Computed values

We ran r2SCAN+rVV10 on R-3m As(0001) on Fm-3m KF(100), fit 2 and found that its closest atomic contact across the interface is 3.40 Å and its interfacial dipole energy is 0.306 eV.

We ran r2SCAN+rVV10 on I4/mcm Mo2B(211) on P63/m LaBr3(10-11) and found that its closest atomic contact across the interface is 2.64 Å and its interfacial dipole energy is -0.0688 eV.

When V8N (100) on a cubic germanium telluride (100) substrate is calculated with r2SCAN+rVV10, the closest atomic contact across the interface is 2.52 Å and the interfacial dipole energy is 0.265 eV.

We ran r2SCAN+rVV10 on zirconium ditelluride (0001) on a KYS2 (0001) substrate and found that its closest atomic contact across the interface is 3.60 Å and its interfacial dipole energy is 2.91 eV.

When platinum (111) on a nickel bromide (0001) substrate is calculated with r2SCAN+rVV10, the closest atomic contact across the interface is 3.12 Å and the interfacial dipole energy is 0.661 eV.

When YGe (001) on a zinc oxide (10-10) substrate is calculated with r2SCAN+rVV10, the closest atomic contact across the interface is 2.18 Å and the interfacial dipole energy is -1.26 eV.

We ran r2SCAN+rVV10 on I4/mcm Zr2Ni(110) on R-3 CaPtF6(01-12) and found that its closest atomic contact across the interface is 1.94 Å and its interfacial dipole energy is -2.27 eV.

We ran r2SCAN+rVV10 on I4/m Ti4O5(101) on I-42d CuBS2(101) and found that its closest atomic contact across the interface is 2.15 Å and its interfacial dipole energy is -1.17 eV.

We ran r2SCAN+rVV10 on tantalum phosphide (001) on a LaCuO2 (11-20) substrate and found that its closest atomic contact across the interface is 1.92 Å and its interfacial dipole energy is 2.99 eV.

When ruthenium dioxide (100) on a ScNiSb (110) substrate is calculated with r2SCAN+rVV10, the closest atomic contact across the interface is 1.86 Å and the interfacial dipole energy is 1.78 eV.

When hexagonal niobium nitride (10-10) on a gallium antimonide (110) substrate is calculated with r2SCAN+rVV10, the closest atomic contact across the interface is 1.98 Å and the interfacial dipole energy is 1.29 eV.

We ran r2SCAN+rVV10 on Fm-3m TiN(100) on Fm-3m NaF(100), fit 2 and found that its closest atomic contact across the interface is 2.61 Å and its interfacial dipole energy is 0.873 eV.

When silver (111) on an InSiTe3 (0001) substrate is calculated with r2SCAN+rVV10, the closest atomic contact across the interface is 2.82 Å and the interfacial dipole energy is -0.0711 eV.

When MgPd (100) on a thorium disulfide (100) substrate is calculated with r2SCAN+rVV10, the closest atomic contact across the interface is 2.41 Å and the interfacial dipole energy is -0.556 eV.

When YMg (110) on a lanthanum hafnate (110) substrate is calculated with r2SCAN+rVV10, the closest atomic contact across the interface is 2.17 Å and the interfacial dipole energy is 1.67 eV.

We ran r2SCAN+rVV10 on cobalt monosilicide (110) on a boron phosphide (110) substrate and found that its closest atomic contact across the interface is 1.93 Å and its interfacial dipole energy is -0.306 eV.